Simulation summary

Formula & Symmetry & Theory & 400–700 nm absorption cross section per volume of a sphere in water in the small-particle limit [μm²/μm³] & 700–1350 nm absorption cross section per volume of a sphere in water in the small-particle limit [μm²/μm³] \\
\hline
Co5Ni3 & Cmmm & r2SCAN meta-GGA & 12 & 3.7 \\
LaMg$_2$PtIn & I4mm, no. 107 & r2SCAN meta-GGA & 23 & 4.9 \\